Calculated properties

3C-SiC (F-43m) with Te on 0.926% of the Si sites (4.5×10²⁰ cm⁻³), periodic array of neutral dopants, at the undoped r2SCAN lattice, no spin-orbit coupling
functional: LAK on r2SCAN geometries
remark: not checked against measurements
Fermi level above the conduction band edge (undoped host with as many electrons in rigid bands): 0.455 eV
density of states at the Fermi level (undoped host with as many electrons in rigid bands): 3.2e+21 per eV per cm³

hydrogen-doped In2O3 (Ia-3) containing 9.5×10²⁰ cm⁻³ of substitutional H_O (2.08% of that sublattice), neutral dopants arranged periodically, fixed undoped r2SCAN cell, without spin-orbit interaction
functional: HSE06 on r2SCAN geometries
remark: not checked against measurements
Fermi level above the conduction band edge (undoped host with as many electrons in rigid bands): 1.201 eV
density of states at the Fermi level (undoped host with as many electrons in rigid bands): 1.5e+21 per eV per cm³

ZnO (P63mc) with Ga on 1.39% of the Zn sites (5.9×10²⁰ cm⁻³), periodic array of neutral dopants, at the undoped r2SCAN lattice, no spin-orbit coupling
functional: TASK on r2SCAN geometries
remark: not checked against measurements
Fermi level above the conduction band edge (undoped host with as many electrons in rigid bands): 0.789 eV
density of states at the Fermi level (undoped host with as many electrons in rigid bands): 1.4e+21 per eV per cm³

Nb-substituted β-Ga2O3 (C2/m, Nb on Ga sites, Nb/(Nb+Ga) = 4.17 at.%, 1.6×10²¹ cm⁻³), neutral dopants periodically arranged on Cs sites with 6-fold oxygen coordination, undoped lattice constants from r2SCAN, SOC omitted
functional: LAK on r2SCAN geometries
remark: not checked against measurements; dopant states pin the Fermi level, so the carrier count is an estimate
Fermi level above the conduction band edge (undoped host with as many electrons in rigid bands): 0.628 eV
density of states at the Fermi level (undoped host with as many electrons in rigid bands): 1.1e+21 per eV per cm³

SiGe (F-43m) with Sb on 6.25% of the Si sites (1.5×10²¹ cm⁻³), ordered alloy, periodic array of neutral dopants, at the undoped r2SCAN lattice, no spin-orbit coupling
functional: HSE06 on r2SCAN geometries
remark: not checked against measurements
Fermi level above the conduction band edge (undoped host with as many electrons in rigid bands): 0.370 eV
density of states at the Fermi level (undoped host with as many electrons in rigid bands): 6.8e+21 per eV per cm³

Cl-substituted β-Ga2O3 (C2/m, Cl on O sites, Cl/(Cl+O) = 2.78 at.%, 1.6×10²¹ cm⁻³), periodic neutral impurity centers of Cs symmetry, first shell of 3 Ga with 1 in tetrahedral coordination, pristine r2SCAN lattice vectors, non-SOC calculation
functional: HSE06 on r2SCAN geometries
remark: not checked against measurements
Fermi level above the conduction band edge: 1.427 eV

InGaZnO4 (R3m) with Lu on 6.25% of the Zn sites (7.7×10²⁰ cm⁻³), crystal with Ga and Zn in separate layers, periodic array of neutral dopants, at the undoped r2SCAN lattice, no spin-orbit coupling
functional: TASK on r2SCAN geometries
remark: not checked against measurements
Fermi level above the conduction band edge (undoped host with as many electrons in jellium): 0.925 eV

diamond-structure Ge (Fd-3m) in which Bi replaces 0.463% of the atoms (N_Bi = 2.0×10²⁰ cm⁻³), periodic charge-neutral doping, pristine r2SCAN lattice constants, SOC not included, using the L-valley conduction band edge
functional: r2SCAN
remark: not checked against measurements; the sampled k-points may miss some valleys
Fermi level above the conduction band edge: 0.205 eV

SnO2 (P42/mnm) with Sb on 3.12% of the Sn sites (8.6×10²⁰ cm⁻³), periodic array of neutral dopants, at the undoped r2SCAN lattice, no spin-orbit coupling
functional: HSE06 on r2SCAN geometries
remark: not checked against measurements
Fermi level above the conduction band edge (undoped host with as many electrons in rigid bands): 1.130 eV
density of states at the Fermi level (undoped host with as many electrons in rigid bands): 1.4e+21 per eV per cm³

InGaZnO4 (R3m) containing 1.4×10²¹ cm⁻³ of Ti_Ga defects (11.1% of Ga sites), periodically doped crystal, Ga and Zn segregated by layer, neutral dopants, cell held at the pristine r2SCAN size and shape, no spin-orbit interaction
functional: TASK on r2SCAN geometries
remark: not checked against measurements; the band is ill-defined, so it's taken as rigid; dopant states pin the Fermi level, so the carrier count is an estimate
Fermi level above the conduction band edge: 1.112 eV

Si3Ge (P-4m2) with Sb on 6.25% of the Ge sites (7.5×10²⁰ cm⁻³), ordered alloy, periodic array of neutral dopants, at the undoped r2SCAN lattice, no spin-orbit coupling
functional: r2SCAN
remark: not checked against measurements; the sampled k-points may miss some valleys
Fermi level above the conduction band edge (undoped host with as many electrons in jellium): 0.397 eV

4H-SiC:P (P63mc, [P] = 1.3×10²¹ cm⁻³, 2.78% of Si sites), periodically repeated neutral dopants, k site coordinated by 4 C, r2SCAN lattice constants of the pristine host, site symmetry 3m, no SOC
functional: r2SCAN
remark: not checked against measurements; another form is close in energy, and other methods may prefer it
Fermi level above the conduction band edge (undoped host with as many electrons in jellium): 0.379 eV

3C-SiC (space group F-43m) with 0.926% of the C atoms replaced by Bi (4.5×10²⁰ cm⁻³), neutral dopants arranged periodically, fixed undoped r2SCAN cell, without spin-orbit interaction
functional: TASK on r2SCAN geometries
remark: not checked against measurements; the Fermi level is uncertain
Fermi level above the conduction band edge: 0.231 eV

ZnO (P63mc) with Al on 1.39% of the Zn sites (5.9×10²⁰ cm⁻³), periodic array of neutral dopants, at the undoped r2SCAN lattice, no spin-orbit coupling
functional: LAK on r2SCAN geometries
remark: not checked against measurements
Fermi level above the conduction band edge (undoped host with as many electrons in jellium): 0.836 eV

β-Ga2O3 (C2/m) with Ce on 8.33% of the Ga sites (3.2×10²¹ cm⁻³), periodic array of neutral dopants, site beside 6 O, at the undoped r2SCAN lattice, no spin-orbit coupling
functional: r2SCAN
remark: not checked against measurements; dopant states pin the Fermi level, so the carrier count is an estimate
Fermi level above the conduction band edge: 0.597 eV

InP (F-43m) with Te on 3.7% of the P sites (7.3×10²⁰ cm⁻³), periodic array of neutral dopants, at the undoped r2SCAN+rVV10 lattice, no spin-orbit coupling
functional: HSE06 on r2SCAN geometries
remark: not checked against measurements; the sampled k-points may miss some valleys
Fermi level above the conduction band edge: 0.995 eV

P42/mnm phase of SnO2 containing 1.7×10²¹ tantalum atoms per cm³ in place of 6.25% of its tin atoms, neutral dopants arranged periodically, fixed undoped r2SCAN cell, without spin-orbit interaction
functional: HSE06 on r2SCAN geometries
remark: not checked against measurements
Fermi level above the conduction band edge (undoped host with as many electrons in jellium): 1.672 eV

molybdenum-doped In2O3 (Ia-3) with [Mo_In] = 1.9×10²¹ cm⁻³ (6.25% of that sublattice), dopants: neutral and periodic, site neighbors: 6 O, lattice: undoped r2SCAN, site symmetry: -3, SOC: off
functional: LAK on r2SCAN geometries
remark: not checked against measurements; another form is close in energy, and other methods may prefer it; dopant states pin the Fermi level, so the carrier count is an estimate
Fermi level above the conduction band edge: 0.351 eV

fluorine-doped β-Ga2O3 (C2/m) at a doping level of 6.3×10²⁰ cm⁻³ (1.11% of the oxygen sites), periodic neutral impurity centers of Cs symmetry, first shell of 3 Ga with 1 in tetrahedral coordination, pristine r2SCAN lattice vectors, non-SOC calculation
functional: LAK on r2SCAN geometries
remark: not checked against measurements; another form is close in energy, and other methods may prefer it
Fermi level above the conduction band edge (undoped host with as many electrons in jellium): 0.820 eV

InP (F-43m) with Te on 6.25% of the P sites (1.2×10²¹ cm⁻³), periodic array of neutral dopants, at the undoped r2SCAN+rVV10 lattice, no spin-orbit coupling
functional: r2SCAN
remark: not checked against measurements
Fermi level above the conduction band edge (undoped host with as many electrons in rigid bands): 1.031 eV
density of states at the Fermi level (undoped host with as many electrons in rigid bands): 7.6e+21 per eV per cm³

F-43m GaAs host with tin incorporated at 3.12% of the gallium lattice positions (6.9×10²⁰ cm⁻³), neutral dopants arranged periodically, fixed undoped r2SCAN cell, without spin-orbit interaction
functional: HSE06 on r2SCAN geometries
remark: not checked against measurements; the sampled k-points may miss some valleys
Fermi level above the conduction band edge (undoped host with as many electrons in jellium): 0.732 eV

F-substituted SnO2 (P42/mnm, 1.56% of the O sublattice, dopant concentration 8.6×10²⁰ cm⁻³), neutral dopants arranged periodically, fixed undoped r2SCAN cell, without spin-orbit interaction
functional: TASK on r2SCAN geometries
remark: not checked against measurements
Fermi level above the conduction band edge (undoped host with as many electrons in jellium): 1.040 eV

4H-SiC:Bi (P63mc, [Bi] = 1.3×10²¹ cm⁻³, 2.78% of C sites), periodically repeated neutral dopants, h site coordinated by 4 Si, r2SCAN lattice constants of the pristine host, site symmetry 3m, no SOC
functional: HSE06 on r2SCAN geometries
remark: not checked against measurements; another form is close in energy, and other methods may prefer it; dopant states pin the Fermi level, so the carrier count is an estimate
Fermi level above the conduction band edge (undoped host with as many electrons in rigid bands): 0.359 eV
density of states at the Fermi level (undoped host with as many electrons in rigid bands): 7.2e+21 per eV per cm³

4H-SiC:As (P63mc, [As] = 3.0×10²¹ cm⁻³, 6.25% of Si sites), periodically repeated neutral dopants, k site coordinated by 4 C, r2SCAN lattice constants of the pristine host, site symmetry 3m, no SOC
functional: HSE06 on r2SCAN geometries
remark: not checked against measurements; another form is close in energy, and other methods may prefer it; the Fermi level is uncertain
Fermi level above the conduction band edge: 0.418 eV

Br-substituted β-Ga2O3 (C2/m, Br on O sites, Br/(Br+O) = 2.78 at.%, 1.6×10²¹ cm⁻³), periodic array of neutral dopants, site beside 3 Ga (1 of them tetrahedral), at the undoped r2SCAN lattice, no spin-orbit coupling
functional: HSE06 on r2SCAN geometries
remark: not checked against measurements; forms that distort the whole host were lower
Fermi level above the conduction band edge: 1.433 eV